Calculated properties

ordered Mg0.5Cd0.5Se0.25S0.75 (Pmm2, No. 25) | GGA-PBEsol | cell volume per atom: 19 Å3/atom
Pd2Ta5Zn4Zr (I4/mmm, No. 139) | GGA-PBEsol (remark: doubtful: the cell and its end members may not have kept one structure) | mixing energy relative to Zr3PdZn2 and Ta3PdZn2 in the P4/mmm structure: 7.662 meV/atom
FeIn2RuSc2 (Amm2, No. 38), uniaxial [100] strain of +3.6%, laterally clamped | N12-SX (remark: doubtful: the k-points may have missed a band edge, or a crossing of bands) | calculated energy gap: 0.7 eV
ordered Cs0.5Na0.5CdAs (P-3m1, No. 164) | PET-OMat-S+D3(BJ) (machine-learned potential) (remark: doubtful: it relaxed to a cell whose proportions differ from the given one's by over 8%) | elastic stiffness constant C44: 16.88 GPa | polycrystalline Poisson's ratio ν (Hill average): 0.263 | vL (polycrystal): 3.146 km s⁻¹ | transverse elastic wave velocity in the polycrystal: 1.784 km s⁻¹ | elastic-constant Debye temperature TD: 195.8 K
Ca2CoLa4Ni3 (Cm, No. 8), +2% biaxial strain parallel to (001), zero out-of-plane strain | HSE12s | calculated energy gap: 0.0 eV
FeRbSe2 (I-4m2, No. 119) | HSE (remark: not the ground state; doubtful: it relaxed to a cell whose proportions differ from the given one's by over 8%; without LO-TO splitting) | top zone-centre optical mode: 260 1/cm
VPtGa2 (P4/mmm) | HSE | bulk modulus K: 180 GPa
zinc-blende beryllium sulfide (F-43m, No. 216), biaxial ε∥ = +2%, (110) plane | GGA-PBEsol | cell volume per atom: 15 Å3/atom
Ag3Al (I4/mmm) | DFT-LDA | electronic DOS in a window of about ±0.2 eV centered on the Fermi energy: 0.309 states/eV per atom | average band velocity magnitude at EF: 10.98 10⁵ m/s
ordered Si2.5Ge0.5C2 (Cm, No. 8) | PET-OMAD-S (machine-learned potential) | cell volume per atom: 12 Å3/atom
BaNiO4Sr2 (C2/c, No. 15) | SOGGA | formation energy per atom: -2.2 eV per atom
GaIrLiNb (F-43m, No. 216) | GGA-PBEsol | electron band mass: 0.28 mₑ
Mo2Nb2RhTa (I4mm, No. 107) | WC | electronic DOS in a window of about ±0.4 eV centered on the Fermi energy: 0.714 states/eV per atom
ordered Ga0.5Al0.5As (Pmm2, No. 25), lattice fixed to that of GaAlP2 | r²SCAN | mean nearest-neighbor separation: 2.365 Å | average As-site bond length (4 nearest neighbors): 2.367 Å
ZnInSn (P4/nmm) | HSE (remark: doubtful: it relaxed to a cell whose proportions differ from the given one's by over 8%) | formation energy per atom: 0.1 eV per atom
NaYAs2O7 (C2) | mBEEF | cell volume per atom: 15 Å3/atom
CaMg2S3 (Immm, No. 71) | GGA-PBEsol | lowest optical-branch frequency at the BZ center (negative for an imaginary mode): 140.4 1/cm | one-third of the trace of the high-frequency dielectric tensor: 5.473 | polarization-averaged long-wavelength refractive index: 2.340
Nb3C2 (P4/mbm) | AM05 | cell volume per atom: 12 Å3/atom
Ba4Zn2As3P (Cm) | PET-MAD-S 1.6+D3(BJ) (machine-learned potential) | formation energy per atom: -1.2 eV per atom
GeSi5C6 (P31m), on the lattice of SnSi5C6 | r²SCAN | mean nearest-neighbor separation: 1.923 Å | average Ge-site bond length (4 nearest neighbors): 2.006 Å
As2BaHfO8 (C2/m, No. 12) | r²SCAN (remark: doubtful) | electron band mass: 0.50 mₑ
RuMoCN (Amm2) | GGA-PBEsol (remark: without LO-TO splitting) | top zone-centre optical mode: 693 1/cm
Br2F4Rb2Te (I4/mmm, No. 139) | MS2 (remark: doubtful) | electron band mass: 0.63 mₑ
C2Hf2Zr (R-3m, No. 166) | r²SCAN | c-axis resistivity–mean free path product: 23.33 10⁻¹⁶ Ω m²